{"formula": "B2 PdAl", "sg": "Pm-3m, cubic", "case": "+1.6% axial strain in the [110] direction", "xc": "revPBE", "DOS within ~0.2 eV of EF [states/eV per atom]": 0.327, "energy difference ΔE with respect to the unstrained lattice [meV atom⁻¹]": 1.294, "σ_uniaxial (tensile > 0) [GPa]": 2.103}
{"formula": "NbHfN2", "sg": "Pmmn, orthorhombic", "xc": "r2SCAN", "DOS within ~0.2 eV of EF [states/eV per atom]": 0.278}
{"formula": "Sn3Pb3Si2", "sg": "Pmm2", "case": "at 1 GPa", "xc": "r2SCAN", "DOS within ~0.2 eV of EF [states/eV per atom]": 0.151}
{"formula": "NbCuKN2", "sg": "P-4m2, tetragonal", "case": "(100)-plane biaxial strain: +1.6%", "xc": "revTPSS", "DOS within ~0.2 eV of EF [states/eV per atom]": 0.534}
{"formula": "C16 NiZr2", "sg": "I4/mcm, tetragonal", "case": "(001)-plane biaxial strain: -1.6%", "xc": "BLYP", "DOS within ~0.2 eV of EF [states/eV per atom]": 1.091, "energy difference ΔE with respect to the unstrained lattice [meV atom⁻¹]": 4.628, "half-trace of the in-plane stress tensor (compression negative) [GPa]": -2.452}
{"formula": "ZrHfSe4", "sg": "P4/mmm", "xc": "PBEsol", "remark": "doubtful", "DOS within ~0.2 eV of EF [states/eV per atom]": 0.346}
{"formula": "Sr2Ti2Bi2OF2", "sg": "I4/mmm", "xc": "LAK", "DOS within ~0.2 eV of EF [states/eV per atom]": 0.417}
{"formula": "1T-niobium diselenide", "xc": "LDA", "DOS within ~0.2 eV of EF [states/eV per atom]": 0.548, "Fermi velocity averaged over the Fermi surface [10⁵ m/s]": 5.146}
{"formula": "iron (Fe)", "sg": "Fm-3m, cubic", "xc": "PBE", "remark": "doubtful", "DOS within ~0.2 eV of EF [states/eV per atom]": 1.643, "Fermi velocity averaged over the Fermi surface [10⁵ m/s]": 3.702, "shear modulus (VRH average) [GPa]": 173.3, "Young's modulus E in the Hill approximation [GPa]": 432.0, "C11 [GPa]": 424.9, "C12 [GPa]": 213.8, "experiment": "Fe (bcc): Young's modulus 205 GPa (polycrystal, randomly oriented grains); Fe (bcc, Im-3m): shear modulus 81 GPa"}
{"formula": "RuRh", "sg": "R-3m", "case": "-2.25% biaxial strain in the (11-20) plane", "xc": "r2SCAN", "remark": "doubtful: the average over energy may be far from the value at the Fermi level itself, and can even change the other way", "DOS within ~0.2 eV of EF [states/eV per atom]": 0.970}
{"formula": "CoCuAl2", "sg": "P4/mmm", "case": "at 10 GPa", "xc": "PBE", "DOS within ~0.2 eV of EF [states/eV per atom]": 0.448}
{"formula": "PtIn2", "sg": "Fm-3m", "case": "on the lattice of PtSn2", "xc": "LDA", "DOS within ~0.2 eV of EF [states/eV per atom]": 0.428, "Fermi velocity averaged over the Fermi surface [10⁵ m/s]": 10.26}
{"formula": "MnCoLaSi2", "sg": "I-4m2, tetragonal", "xc": "LAK", "DOS within ~0.2 eV of EF [states/eV per atom]": 0.538, "electron spin polarization in an energy window around EF [%]": 50.09, "maximum spin magnetic moment on a single atom [Bohr magnetons]": 3.160}
{"formula": "cubic zirconium carbide", "xc": "PBE", "DOS within ~0.2 eV of EF [states/eV per atom]": 0.153, "Fermi velocity averaged over the Fermi surface [10⁵ m/s]": 5.581, "shear modulus (VRH average) [GPa]": 162.8, "Young's modulus E in the Hill approximation [GPa]": 392.8, "C11 [GPa]": 461.4, "C12 [GPa]": 103.8, "experiment": "shear modulus 170 GPa (cubic, 293 K, polycrystal average from single-crystal data), Young's modulus 400 GPa (298 K), C11 472 GPa (rock salt, single crystal), C12 99 GPa (rock salt, single crystal)"}
{"formula": "WHfSe2Te2", "case": "2D sheet", "xc": "WC", "DOS within ~0.2 eV of EF [states/eV per atom]": 0.568}
{"formula": "MoTiN2", "sg": "P-6m2, hexagonal", "case": "(10-10)-plane biaxial strain: -1%", "xc": "PBEsol", "DOS within ~0.2 eV of EF [states/eV per atom]": 0.357, "Fermi velocity averaged over the Fermi surface [10⁵ m/s]": 2.117, "energy difference ΔE with respect to the unstrained lattice [meV atom⁻¹]": 4.958, "half-trace of the in-plane stress tensor (compression negative) [GPa]": -7.625}
{"formula": "ZnCdO2", "sg": "P4/mmm", "xc": "RPBE", "remark": "doubtful", "DOS within ~0.2 eV of EF [states/eV per atom]": 0.034}
{"formula": "TiHfTe4", "sg": "P-3m1, trigonal", "case": "-1% axial strain in the [11-20] direction", "xc": "PBE+D3(BJ)", "DOS within ~0.2 eV of EF [states/eV per atom]": 0.396, "energy difference ΔE with respect to the unstrained lattice [meV atom⁻¹]": 0.644, "σ_uniaxial (tensile > 0) [GPa]": -0.763}
{"formula": "RhHfGe", "sg": "P-62m, hexagonal", "case": "+2% axial strain in the [0001] direction", "xc": "PBE", "DOS within ~0.2 eV of EF [states/eV per atom]": 0.621, "energy difference ΔE with respect to the unstrained lattice [meV atom⁻¹]": 2.466, "σ_uniaxial (tensile > 0) [GPa]": 2.492}
{"formula": "Nb2TiN3", "sg": "I4/mmm, tetragonal", "xc": "WC", "DOS within ~0.2 eV of EF [states/eV per atom]": 0.466}
{"formula": "ReB2", "sg": "Pmmn", "xc": "LDA", "DOS within ~0.2 eV of EF [states/eV per atom]": 0.287}
{"formula": "Hg4TeSeS2", "sg": "Fmm2, orthorhombic", "xc": "PBE", "DOS within ~0.2 eV of EF [states/eV per atom]": 0.461}
{"formula": "WC-type NbN", "sg": "P-6m2", "case": "+1% uniaxial strain along [0001], other dimensions held", "xc": "r2SCAN", "DOS within ~0.2 eV of EF [states/eV per atom]": 0.077, "energy difference ΔE with respect to the unstrained lattice [meV atom⁻¹]": 2.656, "σ_uniaxial (tensile > 0) [GPa]": 7.851}
{"formula": "Li4CoZnIn2", "sg": "R3m", "xc": "PW91", "DOS within ~0.2 eV of EF [states/eV per atom]": 0.450}
{"formula": "Na6CSe", "sg": "P-6m2, hexagonal", "case": "constrained to the Na6CTe lattice", "xc": "revTPSS", "DOS within ~0.2 eV of EF [states/eV per atom]": 0.233}
{"formula": "TiHfCo4Ge4", "sg": "Cmmm, orthorhombic", "xc": "PBEsol", "DOS within ~0.2 eV of EF [states/eV per atom]": 0.650}
{"formula": "Ir3Cr", "sg": "Pm-3m, cubic", "xc": "PBEsol", "DOS within ~0.2 eV of EF [states/eV per atom]": 0.711, "Fermi velocity averaged over the Fermi surface [10⁵ m/s]": 5.535, "electron spin polarization in an energy window around EF [%]": 40.19, "maximum spin magnetic moment on a single atom [Bohr magnetons]": 1.569}
{"formula": "Ta4MoC5", "sg": "R-3m", "xc": "r2SCAN+rVV10", "DOS within ~0.2 eV of EF [states/eV per atom]": 0.350}
{"formula": "CuBa2TeO6", "sg": "I4/m, tetragonal", "case": "constrained to the Sr2CuTeO6 lattice", "xc": "PBEsol", "DOS within ~0.2 eV of EF [states/eV per atom]": 0.133, "electron spin polarization in an energy window around EF [%]": -19.88, "shear modulus (VRH average) [GPa]": 53.73, "Young's modulus E in the Hill approximation [GPa]": 143.0, "C11 [GPa]": 342.8, "C12 [GPa]": 127.3}
{"formula": "In2AsN", "sg": "P-4m2, tetragonal", "xc": "vdW-DF", "remark": "doubtful", "DOS within ~0.2 eV of EF [states/eV per atom]": 0.134}
{"formula": "MoWCr2N4", "sg": "Cm, monoclinic", "case": "(100)-plane biaxial strain: +2.4%", "xc": "LAK", "DOS within ~0.2 eV of EF [states/eV per atom]": 0.569, "half-trace of the in-plane stress tensor (compression negative) [GPa]": 11.95}
{"formula": "Si4CGe3", "sg": "Amm2", "xc": "PBE+D3(BJ)", "remark": "doubtful", "DOS within ~0.2 eV of EF [states/eV per atom]": 0.109}